Simulation summary

r²SCAN gives La₂Mg₃Sn₄ (space group Cmce) a calculated band gap of 0.0 eV.
HSE predicts that Cs₂TiO₂S (space group Cmcm) has a calculated band gap of 3.8 eV.
HSE gives BaSb₂Se₄ (space group Cmcm) a calculated band gap of 0.4 eV.
r²SCAN predicts that CaAuZn₂ (space group Cmcm) has a calculated band gap of 0.0 eV.
r²SCAN gives Zr₂FeCo₃ (space group P6₃/mmc) a calculated band gap of 0.0 eV.
HSE predicts that Cs₄V₂O₃S₄ (space group Pnma) has a calculated band gap of 2.8 eV.
HSE predicts that Rb₄Tb₃NpS₈ (space group R3̄m) (remark: 4f levels left out) has a calculated band gap of 1.8 eV.
HSE gives V(BF4)F (space group C2/c) a calculated band gap of 4.4 eV.
r2SCAN+rVV10 gives C₁₁H₁₁F₅O₃S (space group P1̄) a calculated band gap of 2.6 eV.
HSE gives NaLi2AcBi2 (space group P-3m1) a calculated band gap of 0.7 eV.
r2SCAN+rVV10 predicts that Sr₃CaPa₂P₆ (space group C2/m) has a calculated band gap of 1.2 eV.
HSE predicts that Nb₂PtSe₆ (space group C2/m) has a calculated band gap of 0.0 eV.
HSE predicts that Rb3Sr2NpO6 (space group C2/m) has a calculated band gap of 3.0 eV.
HSE predicts that LuVO₃ (space group Pnma) has a calculated band gap of 2.5 eV.
r²SCAN predicts that Ti₆MoBi₂ (space group P6̄2m) has a calculated band gap of 0.0 eV.
r2SCAN+rVV10 predicts that KBrCl (space group C2/m) has a calculated band gap of 2.7 eV.